DFT results

r²SCAN+rVV10 gives wurtzite-phase GaN (ε = -3% (biaxial), (0001) film, collective wurtzite-to-wurtzite inversion via the layered-hexagonal geometry) a volume per cation at the transition state of 24.13 Å³, a c/a ratio at the transition state of 1.904 and a theoretical VBM–CBM gap (at the transition state) of 2.0 eV.
DFT (r2SCAN) gives diffusion of the interstitial Cu along the Σ5 (310)[001] symmetric tilt grain boundary in rock-salt TiN (remark: not checked against measurements) a barrier height for diffusive migration along [001] of 2.35 eV, a barrier height for diffusive migration along [1-30] of 2.84 eV, an excess migration barrier over bulk for the easiest direction of 1.14 eV and a migration barrier in the easiest direction minus the bulk's, plus the segregation energy of -4.63 eV.
transition-state theory on optB88-vdW//r²SCAN+rVV10 predicts that bis(ethylcyclopentadienyl)ruthenium adsorbed on a full inhibitor layer of 3-hexyne (bound by hexyne → C6H9* + ½ H2; 3.4 per nm²), less one molecule per cell, on Co (0001), bare (cell footprint 1.47 nm², gas pressure set to 10 Pa) (remark: not checked against measurements; with estimated vibrations) has a log10 θ_mol,eq (fractional, non-reactive) at 250 °C of -5.6.
r²SCAN+rVV10 predicts that single Au atom on suspended single-layer GaSe with one V_Se in the top face (adsorption site on approach from below) has a Bader partial charge of gold of -0.10 e, a local magnetic moment on the Au atom from Hirshfeld partitioning of 0.55 μ_B, a net spin magnetization of 1 μ_B and a nearest-neighbour Au–Se distance of 2.79 angstrom.
r²SCAN+rVV10 predicts that a Cl atom (in Cl2Si; bonded to Si; one of 2 alike) of reacted SiHCl3 (split into Cl2Si (on Ru), H (on Ru) and Cl (on Al and Ru)) on pristine RuAl(110) (θ = 1.00 nm⁻²) (remark: other products may be lower) has a bond distance R(Cl–Si) of 2.10 angstrom and a height relative to the topmost heavy atom of the surface before adsorption of 3.3 angstrom.
LAK on r²SCAN geometries gives an O atom (bonded to 1 In and 2 Ga at 1.86 to 2.05 Å) in InGaZnO4 in a low-density amorphous state at 4.75 g/cm³ (defect-free, melt-quenched sample 1) (remark: such values missed their lab check; a learned potential made the glass) a ¹⁷O quadrupolar coupling constant C_Q of 5.55 MHz.
hybrid DFT (HSE06) predicts that interstitial H in a non-crystalline In-Ga-Zn mixed oxide (In:Ga:Zn = 1:3:6 by moles of metal) (mean value over the sites) (remark: a learned potential made the glass; not checked against measurements) has an Em,min for one proton hop to another O, q = +1 of 0.72 eV.
r²SCAN-D4//PBE0-D3(BJ) predicts that the gas-phase reaction SnCl3(iPr-amd) → SnCl3 + iPr-amd (iPr-amd: N,N'-diisopropylacetamidinato) (remark: not checked against measurements) has a bond dissociation energy at 298 K (as an enthalpy) of 301.2 kJ mol⁻¹.
ωB97M-V//ωB97X-D3(BJ) gives the unimolecular decomposition SnF2Br⁻ → Br + SnF2⁻ in vacuum (remark: not checked against measurements) a fragmentation energy at 0 K of 4.02 eV.
hybrid DFT (HSE06) gives a Si dangling bond (backed by three Si, a centre of the Pb family) near the interface of nitrided SiO2/Si(001) system (1.0 angstroms inside the silicon from interface 1) (remark: one site in one model; one charge is only metastable; this method failed its lab check) a vertical (Franck–Condon) transition level from charge state +1 to 0, above EV of Si of -0.08 eV, an ionic relaxation energy in charge state 0 after a vertical transition from charge state +1 of 0.14 eV and a mass-weighted displacement ΔQ between charge states +1 and 0 of 1.2 amu^½ Å.
ωB97M-V without VV10//ωB97X-D3(BJ) predicts that gaseous GaMe2(NHMe) (name: dimethyl(methylamido)gallium) has a dipole moment μ of 0.16 D.
CCSD(T)//PBE0-D3(BJ) predicts that the gas-phase reaction ZnH(NEt2) → ZnH(NHEt) + C2H4 (remark: not checked against measurements) has a reaction enthalpy at 298 K of 82.5 kJ mol⁻¹.
PBEsol ΔSCF on r²SCAN+rVV10 geometries gives Si(111), with one OH on each top Si atom (remark: an idealized termination) a Si 2p3/2 core-electron binding energy (CEBE) in the slab interior at ~5 Å depth, referred to vacuum and anchored to one measured line of 103.75 eV.
DFT (LDA) gives wurtzite-structure ZnO with 4.17% of its cation sites occupied by Be (zero stress, single Zn46Be2O48 SQS, monodomain state) (remark: not checked against measurements) a piezoelectric tensor element e33 of 1.29 C m⁻², a piezoelectric tensor element e31 of -0.68 C m⁻², a piezoelectric tensor element e15 of -0.53 C m⁻² and an effective e31 of a clamped film of -1.33 C m⁻².
PBE0-D3(BJ) on r²SCAN+rVV10 geometries predicts that one H2 molecule in a-Si:H with C_H = 10 at.% (simulation cell: H12Si108) (remark: not checked against measurements; a learned potential made the glass; for the intact gas, which may also react with the glass; in some cells the gas only turns or shifts at the saddle, or the barrier is only a lower bound for its path) has a gas permeation barrier, taken as the maximum insertion energy along the easiest path through the glass with respect to the free gas (median of 5 supercells) of 1.28 eV and an energy barrier for diffusion along the easiest path through the glass (highest point minus lowest-energy site, median of 5 supercells) of 1.04 eV.
HSE06-D3(BJ)//r²SCAN+rVV10 gives the reaction Ge2H6(g) + H* → GeH3* + GeH4(g) (exchange with a surface group; the molecule's Ge atom gives one of its own H atoms to the leaving group, and takes the surface's) at a surface Ge atom next to Ge on Si(001)-2x1:H (slab model with a 2.36 nm² lateral cell) (remark: not checked against measurements) an Ea from the adsorbed state of 1.70 eV, a transition-state energy relative to the separated reactants of 1.16 eV, a backward barrier from the adsorbed products of 1.85 eV and an overall reaction barrier, maximum energy rise from any state to a subsequent state, including product desorption of 1.70 eV.
DFT (LDA) gives wurtzite-type AlN with In substituting 8.33% of the cations in c-axis-oriented columns (relaxed lattice, Al44In4N48 simulation cell) a piezoelectrically stiffened longitudinal sound velocity along the c axis of 10.18 km/s.
r²SCAN+rVV10 gives the reaction Ti(HCOO)2* + HCOOH(g) → Ti(HCOO)3* + H* (on O) at a top Ti atom (originally bonded to 5 O) on bare anatase TiO2 (101) slab (periodic surface cell, 1.55 nm² in area) (remark: not checked against measurements; a state may be metastable) a ligand-uptake reaction energy of -0.88 eV.
PBEsol on HSE06 geometries predicts that interstitial B in 4H-SiC [P63mc] (4H polytype, charge +2, spin 1/2, about C3v symmetry, nucleus: C with 4 Si at 1.87 to 1.90 Å, 4.49 Å from the atom with the most spin, mean of 3 alike) has an isotropic HFCC for ¹³C of 11.3 MHz, an anisotropic ¹³C HFC A_aniso (A∥ = A_iso + 2A_aniso) of 1.10 MHz and a local spin population from Voronoi analysis of 0.012 electrons.
PBE0-D3(BJ)/SMD//B3LYP-D4 gives the aqueous cleavage of the Si-Si bond of Si(SiH3)(NH2)(OH)-SiH3 (a cluster model of silicon with nitrogen) by water (3 further explicit waters, in pure water, associative path) (remark: this method missed its lab check) a reactant-complex free energy at 25 °C, referenced to the free reactants of 7.8 kJ mol⁻¹, a relative Gibbs free energy of TS1 (Si-O bond forming and 2 H transfers, 25 °C, separated reactants set to zero) of 63.8 kJ mol⁻¹, a ΔG(INT) vs. separated reactants (adduct, 25 °C) of 3.4 kJ mol⁻¹, a free energy of the second transition state (Si–Si bond breaking with hydrogen transfer) with respect to the isolated reactants at 25 °C of 48.2 kJ mol⁻¹ and a Gibbs energy ΔG of the post-reactive complex relative to the reactants at infinite separation (25 °C) of -86.8 kJ mol⁻¹.
ωB97X-D3(BJ) gives the product complex of the gas-phase reaction Hf(CH3O)(MeCp)2(CH3) + cyclo[NHSiH2NHSiH2] → Hf(cyclo[NSiH2NHSiH2])(MeCp)2(CH3) + CH3OH (singlet; second reactant: a molecular model of a silazane ring of two Si; surface modeled: silicon nitride) an overall charge on the first reactant's atoms by Hirshfeld (stockholder) partitioning of 0.15 e.
DFT (LDA) gives wurtzite-structure GaN containing 16.7 at.% calcium and 8.33 at.% niobium relative to total cations (cell and ions relaxed to zero stress, single Ga36Ca8Nb4N48 SQS cell) (remark: not checked against measurements) a piezoelectrically stiffened longitudinal sound velocity along the c axis of 6.89 km/s.
transition-state theory on rev-vdW-DF2//r²SCAN+rVV10 predicts that the reaction OH* + BuNH2 → C4H10N* + H2O (BuNH2 = butylamine) on methylated a-SiO2 slab modeling SiOCH, bearing 2.8 Si-CH3 groups and 1.4 OH groups per nm² (cell footprint 1.45 nm², gas pressure set to 10 Pa) (remark: this method missed its lab check on sticking probabilities; one patch of a glass that a learned potential made; the slab may have a lower form) has a log10(r_net / s⁻¹) per site at 150 °C, competing reactions neglected of -7.0, a log10(r_net / s⁻¹) per site at 250 °C, competing reactions neglected of -5.9, a log10(r_net / s⁻¹) per site at 350 °C, competing reactions neglected of -5.2 and a log10(r_net / s⁻¹) per site at 450 °C, competing reactions neglected of -4.6.
DFT (r2SCAN) gives Mo [Im-3m] (in compression along [111], other stresses relaxed) a transverse strain perpendicular to the loading direction and to [1-10] at 0.8% compressive strain of 0.3 %, a transverse strain perpendicular to the loading direction and to [1-10] at 2% compressive strain of 0.7 %, a transverse strain perpendicular to the loading direction and to [1-10] at 4% compressive strain of 1.3 %, a transverse strain perpendicular to the loading direction and to [1-10] at 6% compressive strain of 2.0 %, a transverse strain perpendicular to the loading direction and to [1-10] at 8% compressive strain of 2.7 % and a transverse strain perpendicular to the loading direction and to [1-10] at 10% compressive strain of 3.5 %.
harmonic transition-state theory on rev-vdW-DF2 gives the surface reaction H2O* + Br* → HBr* + OH* on the Si-terminated (112) surface of tetragonal MoSi2 (remark: this method missed its lab check on barriers) a log10 kb (s⁻¹ per site, unit coverages) at 300 °C of 12.4.
RPBE on rescaled rev-vdW-DF2 geometries gives Cu in place of one Al atom 4.1 Å below the Al/Co-terminated CoAl(110) surface (remark: the same calculation in rev-vdW-DF2 missed its lab check on pure metals) a Cu-for-Al substitution energy vs. solid copper and aluminum of 1.75 eV.
r²SCAN-D4//ωB97X-D3(BJ) predicts that the gas-phase dissociation i-C3F7I → i-C3F7 + I (parent molecule: heptafluoro-2-iodopropane) (remark: not checked against measurements) has a 0 K bond dissociation energy of 1.98 eV.
r²SCAN with HSE06 band edges gives Ta on Hf's site in HfZrO4 [P21] (an ordered alloy) (remark: this method missed its lab check on levels) a zero-phonon line for hole capture in charge state 0 of 4.60 eV, an E_rel (h⁺ capture at q = 0) of 0.77 eV, a mean phonon energy of the q → q + 1 hole-capture transition with q = 0 of 76 meV, a lower bound on the Huang–Rhys factor S for hole capture in charge state 0 of 10.1, a classical hole capture barrier from the configuration coordinate diagram (initial charge 0) of 4.75 eV and a FWHM at 300 K of the luminescence from hole capture by a centre of charge 0 of 0.60 eV.
ωB97M-V without VV10//ωB97X-D3(BJ) predicts that gaseous SiMe2(OEt)2 (name: diethoxydimethylsilane) has a dipole moment μ of 0.41 D.
LAK on r²SCAN geometries predicts that an O atom (neighbours Ga at 1.86 Å (which has 4 O), Ga at 1.93 Å (4 O), In at 2.15 Å (5 O); 2.95 Å from the defect) at an O vacancy holding one H (charge 0; as H on metal; the missing O was bonded to 1 In and 2 Ga; nearest metals In at 1.6 Å, Ga at 2.0 Å, Ga at 2.7 Å, Ga at 3.5 Å and In at 3.7 Å) in non-crystalline In-Ga oxide of metal composition In:Ga = 1:1 (remark: not checked against measurements; a learned potential made the glass; this form is never the stable one in HSE06) has an A_iso(¹⁷O) of -47.6 MHz, a ¹⁷O hyperfine tensor eigenvalue closest to zero of -36.6 MHz, a principal ¹⁷O HFCC (middle in magnitude) of -36.7 MHz and a largest-magnitude principal value of the ¹⁷O hyperfine tensor of -69.5 MHz.
PBE0-D3(BJ)//ωB97X-D3(BJ) gives the gas-phase dissociative electron attachment e⁻ + WCl5(NHMe) → WCl4(NHMe) + Cl⁻ (remark: not checked against measurements) an Eth (thermochemical, 0 K) of -1.46 eV.
HSE06 on r²SCAN geometries predicts that 4H-SiC (P63mc) doped with aluminum to 1.0×10²¹ cm⁻³ (2.08% of the silicon sites) (neutral impurity under periodic boundary conditions, hexagonal-layer site surrounded by 4 C, site-symmetry group 3m, cell held at the undoped r2SCAN lattice, without spin-orbit coupling) (remark: not checked against measurements; another form is close in energy, and other methods may prefer it) has a hole Fermi energy (Ev − EF) with the acceptors replaced by host atoms and their holes compensated by jellium of 0.183 eV.